Simulation summary

We ran PET-OMat-S (machine-learned potential) on KLaMg2O4 in P4/mmm, No. 123 ((001) in-plane biaxial strain of +3%) and found that its strain energy per atom is 23.07 meV/atom and its mean in-plane stress (negative in compression) is 7.758 GPa.

When ordered Hg0.5Zn0.5Se in P3m1, No. 156 (+2% equibiaxial strain in (0001), other strain components zero) is calculated with PET-MAD-S 1.6 (machine-learned potential), the strain energy per atom is 7.171 meV/atom and the mean in-plane stress (negative in compression) is 2.114 GPa.

When TaSbO5 in Amm2 (-2.4% uniaxial strain along [010], other dimensions held) is calculated with SevenNet-l3i5 (machine-learned potential), the strain energy per atom is 8.266 meV/atom and the uniaxial normal stress (compression negative) is -7.964 GPa.

When PbBe2Ge2 in P4/nmm, No. 129 (+1.5% [100] uniaxial strain) is calculated with PET-OMAD-S (machine-learned potential), the strain energy per atom is 0.721 meV/atom and the uniaxial normal stress (compression negative) is 0.893 GPa.